Simulation summary

Zr4NbPd3 (P4/mmm), (110) surface, 4.8 Å film | HSEsol | density of states within about 0.2 eV of the Fermi level: 0.822 states/eV per atom
PdAuIn$_{2}$ intermetallic (P-3m1), (10-10)-oriented surface, 7.3 Å thick | DFT (r2SCAN) | density of states within about 0.2 eV of the Fermi level: 0.446 states/eV per atom
Au$_{3}$Ag$_{5}$ intermetallic (I-4m2), (1 0 0)-oriented surface, 4.1 Å thick | DFT (PBEsol) | density of states within about 0.2 eV of the Fermi level: 0.325 states/eV per atom
NiCu$_{2}$Zn$_{3}$ intermetallic (P-3m1), (10-10)-oriented surface, 3.5 Å thick | DFT (PBEsol) (remark: doubtful) | density of states within about 0.2 eV of the Fermi level: 0.410 states/eV per atom